{"compound": "Sr4In6O13", "space_group": "Iba2", "method": "HSE06", "HSE06 conduction-band complexity factor": 0.9, "smallest principal electron effective mass (HSE06) [mₑ]": 0.33, "HSE06 conduction-band effective mass in the heavy-mass direction [mₑ]": 0.38, "smallest HSE06 direct gap between the first and second conduction bands near the band edge [eV]": 1.54, "assured n-type complexity factor calculated with the HSE06 hybrid functional": 0.9, "assured electron density-of-states effective mass (HSE06) [mₑ]": 0.34}